Computed values

We ran PBEsol ΔSCF on r2SCAN+rVV10 geometries on a surface Co atom (bonded to 9 Co, and to 2 C of the adsorbate; 0.2 Å above the adsorbate-free surface's top heavy atom) beside reacted AlEt3 (split into C4H10Al (on Co) and C2H5 (on Co)) on pristine cobalt (0001) substrate (θ = 1.19 nm⁻²) (remark: its lab check passed, but had no case like this; other products may be lower; about the mean of a spin-split line) and found that its Co 2p3/2 chemical shift referenced to the substrate's own Co 2p3/2 line is -0.14 eV.
When a surface Co atom (bonded to 7 Si, and to Al of the adsorbate; 0.6 Å below the adsorbate-free surface's top heavy atom) beside intact adsorbed AlMe2Cl on bare CoSi$_2$(111) slab whose topmost trilayer is Si–Co–Si (θ = 0.91 nm⁻²) is calculated with r2SCAN ΔSCF on r2SCAN+rVV10 geometries (remark: its lab check passed, but had no case like this; at best metastable, as a reacted form is lower), the Co 2p3/2 chemical shift referenced to the substrate's own Co 2p3/2 line is 0.01 eV, the initial-state contribution to the Co 2p3/2 core-level shift relative to the substrate peak is 0.08 eV and the Co 2p3/2 XPS shift due to final-state effects, measured from the substrate's own peak is -0.07 eV.
When a Co atom (in a molecule with no bond to the surface; bonded to 5 C and Co; one of 2 alike) of intact adsorbed dicobalt hexacarbonyl tert-butylacetylene on amorphous SiO$_2$ with 4.1 Si-CH$_3$ groups/nm² (θ = 0.69 nm⁻²) is calculated with r2SCAN ΔSCF on r2SCAN+rVV10 geometries (remark: not checked against measurements; one small patch, and a learned potential made the glass; less sure for a transition metal in a compound), the core-level Co 2p3/2 binding-energy shift (relative to Co bonded to 5 C and Co in gaseous CCTBA) is -0.92 eV, the initial-state part of the Co 2p3/2 shift (relative to Co bonded to 5 C and Co in gaseous CCTBA) is -0.38 eV and the final-state (screening) part of the Co 2p3/2 shift (relative to Co bonded to 5 C and Co in gaseous CCTBA) is -0.54 eV.
We ran PBEsol ΔSCF on r2SCAN+rVV10 geometries on a Co atom (in C3H2CoNO4; bonded to H, 3 C and N, and to Ru of the surface) of reacted Co(CO)3(NO) (turned into C3HCoNO4 (with H from the slab, on H and Ru)) on Ru(0001), with a full layer of H in fcc hollows (coverage 0.99 per nm²) (remark: not checked against measurements; other products may be lower; less sure for a transition metal in a compound) and found that its vacuum-referenced Co 2p3/2 BE shift (WF of the adsorbate-free surface added) from Co coordinated to N and 3 C in Co(CO)$_3$(NO) vapor is -2.59 eV.
We ran PBEsol ΔSCF on r2SCAN+rVV10 geometries on a Co atom (in C10H9Co2O4; bonded to 4 C and Co, and to 2 Al and 2 Ru of the surface) of reacted dicobalt hexacarbonyl tert-butylacetylene (split into C10H9Co2O4 (on Al and Ru), 2 × CO (on Ru) and H (on Ru)) on bare RuAl(110) (coverage 1.00 per nm²) (remark: not checked against measurements; other products may be lower; less sure for a transition metal in a compound) and found that its core-level Co 2p3/2 binding-energy shift (relative to Co bonded to 5 C and Co in gaseous CCTBA, after adding the adsorbate-free surface's work function) is -3.00 eV.